{"compound": "a Si dangling bond (backed by three N) with P in place of the Si near the interface of Si3N4 on the polar faces of Al0.25Ga0.75N", "system": "5.1 Å into the amorphous Si3N4 from interface 2, the N face, (000-1), of Al0.25Ga0.75N against Si3N4", "method": "TASK", "remark": "one site in one model; a metastable level in HSE06; the defect moves or rebonds away from this site; a nearby site is lower; a lower state of another sort isn't counted; the same calculation in HSE06 missed its lab check", "transition level above valence band of Al0.25Ga0.75N (+2/+1) [eV]": 1.10}
{"compound": "interstitial O near the SiO₂/Al₀.₂₅Ga₀.₇₅N interfaces on both polar faces", "system": "5.1 Å into the Al0.25Ga0.75N from interface 2, the N face, (000-1), of Al0.25Ga0.75N against SiO2, bonded to 2 Al + 2 Ga at charge +2, bonded to 3 Al at charge -2", "method": "TASK", "remark": "one site in one model; not converged with the cell's size; the same calculation in HSE06 missed its lab check", "transition level above valence band of Al0.25Ga0.75N (0/-2) [eV]": 2.17}
{"compound": "O_N near the Al₂O₃/Al₀.₂₅Ga₀.₇₅N(0001) interface", "system": "at a depth of 3.6 Å in Al₀.₂₅Ga₀.₇₅N, measured from interface 1 between its Ga face (0001) and Al₂O₃", "method": "HSE06", "remark": "one site in one model; a metastable level; this method missed its lab check", "transition level above valence band of Al0.25Ga0.75N (0/-1) [eV]": 3.53}